According to r2SCAN+rVV10, YCuSe₂ (space group #156) has a net magnetization of 0.00 μB/atom.